compound	symmetry	functional	result
monoclinic Cr2Ta4O13	C2/m	GGA-PBE	V/N 13.3 Å3/atom
hexagonal Lu5Ir3B	P63/mcm	r²SCAN	maximum local magnetic moment 0.18 μB; magnetization 0.03 T; unsigned degree of spin polarisation at EF 2 %; ferromagnetic stabilization energy relative to the lowest competing magnetic order 2 meV per magnetic atom
tetragonal Tl2AgFeF6	P4/m	r²SCAN	magnetisation μ_0M computed with the r²SCAN functional 0.00 T
monoclinic LiIn2SbO6	P21	r²SCAN	E_f -1.83 eV/atom